First-principles data

compound & symmetry & case & observed & functional & remark & surface energy [J/m2] \\
\hline
LiGaO2 (001) & P41212, No. 92 & film 6.4 angstroms in thickness & - & DFT (LDA) & doubtful: it includes the strain energy of another functional's geometry & 1.80 \\
CdO & F-43m & (110) surface, 5.4 Å film & CdO (Fm-3m): mean surface energy = 0.5 J/m² (rough surface enthalpy from heat of dissolution of powder, heat of solution calorimetry) & DFT-PBE & doubtful: it includes the strain energy of another functional's geometry & 0.75 \\
PtPdSi (100) & C2/m, No. 12 & film 13.1 angstroms in thickness & - & SevenNet-l3i5 (machine-learned potential) & doubtful & 1.16 \\
MnVBi2 (11-20) & P-3m1, No. 164 & film 4.2 angstroms in thickness & - & PET-OMat-S (machine-learned potential) & - & 0.47 \\
AgCuS (010) & Pnma, No. 62 & film 5.9 angstroms in thickness & - & DFT-PBEsol & - & 0.36 \\
B4 MgO (11-20) & - & film 5.0 angstroms in thickness & MgO (Fm-3m): surface energy = 1.2 J/m² (single crystal, solid-vapour) & rigid-ion Morse (force field) & - & 1.28 \\
Cu (110) & Fm-3m, No. 225 & film 5.0 angstroms in thickness & Cu (Fm-3m): mean surface energy = 1.725 J/m² (crystal-vapour) & WC & doubtful: it includes the strain energy of another functional's geometry & 1.91 \\
YSc4N5 (100) & C2/m, No. 12 & film 4.7 angstroms in thickness & - & DFT-PBE & - & 3.03 \\
GeSc2SeTe3 (100) & Imm2, No. 44 & film 14.3 angstroms in thickness & - & MACE-MPA-0 (machine-learned potential) & - & 0.14 \\
Ru2NiCu (11-20) & R-3m, No. 166 & film 5.2 angstroms in thickness & - & DFT-PBE & - & 2.60 \\
cristobalite-type GeO2 (001) & P41212, No. 92 & film 5.5 angstroms in thickness & - & PBE+D3(BJ) & - & 1.60 \\
CoAgAl2 (110) & P4/mmm, No. 123 & film 8.1 angstroms in thickness & - & DFT (LDA) & doubtful: it includes the strain energy of another functional's geometry & 1.84 \\
tetragonal IrV (110) & - & film 9.6 angstroms in thickness & - & DFT-PBEsol & - & 3.32 \\
zincblende ZnSe (110) & F-43m, No. 216 & film 4.0 angstroms in thickness & surface energy = 0.6 J/m² ((110) face, fracture energy, fracture experiments) & PBE+D4 & doubtful: it includes the strain energy of another functional's geometry & 0.45 \\
ReSTe (001) & F-43m, No. 216 & film 15.0 angstroms in thickness & - & DFT-PBEsol & - & 0.65 \\
Tc & Fm-3m & (001) surface, 21.3 Å film & - & PET-OMAD-S (machine-learned potential) & - & 3.26 \\
α-CaH2 (010) & - & film 7.1 angstroms in thickness & - & MACE-MPA-0 (machine-learned potential) & - & 0.67 \\
CsPbBr3 (100) & I4/mcm, No. 140 & film 15.9 angstroms in thickness & - & DFT (LDA) & - & 0.18 \\
CoPtGeSi & Pmc21 & (010) surface, 12.1 Å film & - & DFT-r2SCAN & - & 1.91 \\
thenardite (Na2SO4) & Fddd, No. 70 & (010) face, film 7.3 angstroms in thickness & - & PET-MAD-S 1.6 (machine-learned potential) & - & 0.52 \\
Rh3Al (0001) & P63/mmc, No. 194 & film 6.5 angstroms in thickness & - & SevenNet-l3i5 (machine-learned potential) & - & 1.78 \\
L12 Pt3Mn & Pm-3m & (111) surface, 9.1 Å film & - & DFT-r2SCAN & - & 1.79 \\
Co3NiCu & Imm2 & (010) surface, 3.5 Å film & - & PET-OMat-S (machine-learned potential) & - & 2.28 \\
KAg2AsO4 (100) & I-42m, No. 121 & film 14.7 angstroms in thickness & - & DFT-r2SCAN & - & 0.39 \\
ZrCuSi2 (100) & P4/nmm, No. 129 & film 5.5 angstroms in thickness & - & PET-MAD-S 1.6 (machine-learned potential) & - & 2.07 \\
epsilon-FeSi & P213 & (001) surface, 6.7 Å film & - & DFT-PBE & doubtful & 2.37 \\
Al (110) & Fm-3m, No. 225 & film 11.4 angstroms in thickness & Al (fcc, Fm-3m): mean surface energy = 1.1 J/m² & DFT-PBEsol & - & 1.14 \\
ordered In0.5Ga0.5N (11-20) & P3m1, No. 156 & film 8.4 angstroms in thickness & - & DFT-PBEsol & - & 1.38 \\
beta-Ge3N4 & P63/m & (0001) surface, 4.6 Å film & - & DFT-PBEsol & - & 2.23 \\
TiO2 & P3221 & (10-11) surface, 3.9 Å film & TiO2 (rutile, P42/mnm): mean surface energy = 2.2 J/m² (anhydrous surface) & vdW-DF-cx & doubtful: it includes the strain energy of another functional's geometry & 0.58 \\
θ-Al2O3 (100) & C2/m, No. 12 & film 17.4 angstroms in thickness & Al2O3 (phase not stated): mean surface energy = 0.905 J/m² (face) & DFT-PBE & - & 0.62 \\
MgCd2O3 (11-20) & P3m1, No. 156 & film 3.4 angstroms in thickness & - & MACE-MPA-0 (machine-learned potential) & - & 0.64 \\